Calculated properties

With CCSD(T)//PBE0-D3(BJ), we obtain for the gas-phase reaction AuMe(C2Me2) → AuMe + butyne (C2Me2: 2-butyne, butyne: 2-butyne) a bond dissociation enthalpy at 298 K of 111.3 kJ/mol.
Calculations on the gas-phase reaction Ti(OMe)3(OEt) → Ti(OMe)3 + OEt with ωB97M(2)//PBE0-D3(BJ) (remark: not checked against measurements) yield a bond dissociation enthalpy at 298 K of 393.3 kJ/mol.
With ωB97M(2)//PBE0-D3(BJ), we obtain for the gas-phase reaction Al(NMe2)(OiPr)2 → Al(OiPr)2 + NMe2 (remark: not checked against measurements) a bond dissociation enthalpy at 298 K of 388.8 kJ/mol.
Calculations on the gas-phase reaction Cu(nacnac)(NH3) → Cu(nacnac) + NH3 (nacnac: N,N'-dimethyl-2,4-pentanediiminato) with r2SCAN-D4//PBE0-D3(BJ) (remark: this method missed its lab check) yield a bond dissociation enthalpy at 298 K of 73.6 kJ/mol.
Calculations on the gas-phase reaction Zr(NMe2)4(py) → Zr(NMe2)4 + pyridine (py: pyridine) with r2SCAN-D4//PBE0-D3(BJ) (remark: not checked against measurements) yield a bond dissociation enthalpy at 298 K of 55.2 kJ/mol.
With PBE0-D3(BJ), we obtain for the gas-phase reaction Ag(hfac)(py) → Ag(hfac) + pyridine (hfac: hexafluoroacetylacetonato, py: pyridine) (remark: not checked against measurements) a bond dissociation enthalpy at 298 K of 118.3 kJ/mol and a reaction entropy at 298 K and 1 bar of 160 J/(mol K).
With r2SCAN-D4//PBE0-D3(BJ), we obtain for the gas-phase reaction Mn(guan)2 → Mn(guan) + guan (guan: N,N'-diisopropyl-2-dimethylamidoguanidinato) (remark: not checked against measurements) a bond dissociation enthalpy at 298 K of 361.1 kJ/mol.
Calculations on the gas-phase reaction SnH2(PMe3) → SnH2 + PMe3 with PBE0-D3(BJ) (remark: not checked against measurements) yield a bond dissociation enthalpy at 298 K of 128.0 kJ/mol and a reaction entropy at 298 K and 1 bar of 136 J/(mol K).
With r2SCAN-D4//PBE0-D3(BJ), we obtain for the gas-phase reaction B(CH2Ph)Cl2 → BCl2 + CH2Ph (remark: not checked against measurements) a bond dissociation enthalpy at 298 K of 345.2 kJ/mol.
With ωB97M(2)//PBE0-D3(BJ), we obtain for the gas-phase reaction ZrF4(NHMe2) → ZrF4 + HNMe2 (remark: not checked against measurements) a bond dissociation enthalpy at 298 K of 111.5 kJ/mol.
Calculations on the gas-phase reaction SnMe2(NMe2)2 → SnMe(NMe2)2 + Me with CCSD(T)//PBE0-D3(BJ) yield a bond dissociation enthalpy at 298 K of 274.2 kJ/mol.
With PBE0-D3(BJ), we obtain for the gas-phase reaction AlF3(NHMe2) → AlF3 + HNMe2 (remark: this method missed its lab check) a bond dissociation enthalpy at 298 K of 186.8 kJ/mol and a reaction entropy at 298 K and 1 bar of 158 J/(mol K).
Calculations on the gas-phase reaction CuCp(CO) → CuCp + CO with PBE0-D3(BJ) (remark: this method missed its lab check) yield a bond dissociation enthalpy at 298 K of 205.3 kJ/mol and a reaction entropy at 298 K and 1 bar of 154 J/(mol K).
Calculations on the gas-phase reaction TaCl4(O2CH) → TaCl4 + O2CH with ωB97M-V//PBE0-D3(BJ) (remark: not checked against measurements) yield a bond dissociation enthalpy at 298 K of 401.5 kJ/mol, a Gibbs energy of reaction at 298 K and 1 bar of 344 kJ/mol, a Gibbs energy of reaction at 500 K and 1 bar of 304 kJ/mol and a Gibbs energy of reaction at 700 K and 1 bar of 266 kJ/mol.
Calculations on the gas-phase reaction Ni(MeCp)(allyl) → Ni(allyl) + MeCp with PBE0-D3(BJ) (remark: not checked against measurements) yield a bond dissociation enthalpy at 298 K of 356.6 kJ/mol and a reaction entropy at 298 K and 1 bar of 203 J/(mol K).
Calculations on the gas-phase reaction NiCl2(SMe2) → NiCl2 + Me2S with CCSD(T)//PBE0-D3(BJ) (remark: the program warned about an electronic state) yield a bond dissociation enthalpy at 298 K of 121.5 kJ/mol.
Calculations on the gas-phase reaction Zr(tBu)(NMe2)3 → Zr(NMe2)3 + tBu with ωB97M(2)//PBE0-D3(BJ) (remark: not checked against measurements) yield a bond dissociation enthalpy at 298 K of 263.9 kJ/mol.
With ωB97M-V//PBE0-D3(BJ), we obtain for the gas-phase reaction SnHCl3 → SnCl3 + H a bond dissociation enthalpy at 298 K of 292.2 kJ/mol, a Gibbs energy of reaction at 298 K and 1 bar of 257 kJ/mol, a Gibbs energy of reaction at 500 K and 1 bar of 232 kJ/mol and a Gibbs energy of reaction at 700 K and 1 bar of 208 kJ/mol.
With r2SCAN-D4//PBE0-D3(BJ), we obtain for the gas-phase reaction InMe2(NHtBu) → InMe2 + NHtBu (remark: not checked against measurements) a bond dissociation enthalpy at 298 K of 270.1 kJ/mol.
Calculations on the gas-phase reaction RuO3 → RuO2 + O with r2SCAN-D4//PBE0-D3(BJ) (remark: not checked against measurements) yield a bond dissociation enthalpy at 298 K of 480.6 kJ/mol.
Calculations on the gas-phase reaction GeMe3(NiPr2) → GeMe3 + NiPr2 with CCSD(T)//PBE0-D3(BJ) (remark: not checked against measurements) yield a bond dissociation enthalpy at 298 K of 311.6 kJ/mol.
Calculations on the gas-phase reaction Se(tBu)2 → Se(tBu) + tBu with ωB97M(2)//PBE0-D3(BJ) yield a bond dissociation enthalpy at 298 K of 244.7 kJ/mol.
With ωB97M(2)//PBE0-D3(BJ), we obtain for the gas-phase reaction Ga(NEtMe) → Ga + NEtMe (remark: not checked against measurements) a bond dissociation enthalpy at 298 K of 309.8 kJ/mol.
Calculations on the gas-phase reaction HfCp(OEt)3 → HfCp(OEt)2 + OEt with ωB97M-V//PBE0-D3(BJ) (remark: not checked against measurements) yield a bond dissociation enthalpy at 298 K of 465.0 kJ/mol, a Gibbs energy of reaction at 298 K and 1 bar of 407 kJ/mol, a Gibbs energy of reaction at 500 K and 1 bar of 365 kJ/mol and a Gibbs energy of reaction at 700 K and 1 bar of 323 kJ/mol.
Calculations on the gas-phase reaction SbH → Sb + H with r2SCAN-D4//PBE0-D3(BJ) yield a bond dissociation enthalpy at 298 K of 247.7 kJ/mol.
With ωB97M(2)//PBE0-D3(BJ), we obtain for the gas-phase reaction HfCp(OH)3 → HfCp(OH)2 + OH (remark: not checked against measurements) a bond dissociation enthalpy at 298 K of 514.8 kJ/mol.
With PBE0-D3(BJ), we obtain for the gas-phase reaction NH2Cl → NHCl + H (remark: not checked against measurements) a bond dissociation enthalpy at 298 K of 367.8 kJ/mol and a reaction entropy at 298 K and 1 bar of 115 J/(mol K).
Calculations on the gas-phase reaction Ge(OH)3 → Ge(OH)2 + OH with ωB97M(2)//PBE0-D3(BJ) (remark: not checked against measurements) yield a bond dissociation enthalpy at 298 K of 199.5 kJ/mol.
Calculations on the gas-phase reaction TaCl(OH)4 → Ta(OH)4 + Cl with PBE0-D3(BJ) yield a bond dissociation enthalpy at 298 K of 433.0 kJ/mol and a reaction entropy at 298 K and 1 bar of 152 J/(mol K).
Calculations on the gas-phase reaction Ru(CO)4(NMe3) → Ru(CO)4 + NMe3 with ωB97M-V//PBE0-D3(BJ) (remark: this method missed its lab check) yield a bond dissociation enthalpy at 298 K of 103.8 kJ/mol, a Gibbs energy of reaction at 298 K and 1 bar of 48 kJ/mol, a Gibbs energy of reaction at 500 K and 1 bar of 8 kJ/mol and a Gibbs energy of reaction at 700 K and 1 bar of -31 kJ/mol.
With PBE0-D3(BJ), we obtain for the gas-phase reaction GeCl2(PMe3) → GeCl2 + PMe3 (remark: not checked against measurements) a bond dissociation enthalpy at 298 K of 119.7 kJ/mol and a reaction entropy at 298 K and 1 bar of 156 J/(mol K).
With ωB97M-V//PBE0-D3(BJ), we obtain for the gas-phase reaction ZnMeCl → ZnCl + Me (remark: this method missed its lab check) a bond dissociation enthalpy at 298 K of 317.0 kJ/mol, a Gibbs energy of reaction at 298 K and 1 bar of 272 kJ/mol, a Gibbs energy of reaction at 500 K and 1 bar of 241 kJ/mol and a Gibbs energy of reaction at 700 K and 1 bar of 210 kJ/mol.